{"formula": "the reaction Ru(acac)2(CO)2* → Ru(acac)2(CO)* + CO* on Ru(0001) precovered with 3.8 NH per nm²", "case": "1.59 nm² cell, acac: acetylacetonate", "xc": "r²SCAN+rVV10//rev-vdW-DF2", "remark": "the same calculation in rev-vdW-DF2 missed its lab check on clean surfaces' barriers", "activation energy (E_a) relative to the adsorbed reactant state [eV]": 0.11, "transition-state energy relative to that on the clean surface, both referenced to the gas phase [eV]": 0.67}
{"formula": "the reaction RuO4* → RuO3* + O* on Al-terminated RuAl(100) precovered with 16.7 H per nm²", "case": "1.07 nm² cell", "xc": "r²SCAN+rVV10//rev-vdW-DF2", "remark": "the same calculation in rev-vdW-DF2 missed its lab check on clean surfaces' barriers; the surface itself rearranges; the layer rearranges into a higher form than its reference, and a lower one may exist; the saddle has no imaginary mode on a rigid slab", "activation energy (E_a) relative to the adsorbed reactant state [eV]": 1.02}
{"formula": "Rh(CH2CHCH2)(CO)2* dissociation into Rh(CH2CHCH2)(CO)* and CO* on Rh(211) with 1.9 preadsorbed CH2CHCH2 per nm²", "case": "surface cell area 1.07 nm²", "xc": "r²SCAN+rVV10//rev-vdW-DF2", "remark": "the same calculation in rev-vdW-DF2 missed its lab check on clean surfaces' barriers; the layer rearranges into a higher form than its reference, and a lower one may exist; the slab's lower magnetic state isn't used", "activation energy (E_a) relative to the adsorbed reactant state [eV]": 0.24, "E_a,app (from the gas-phase reactant) [eV]": -3.85, "transition-state energy relative to that on the clean surface, both referenced to the gas phase [eV]": 0.92}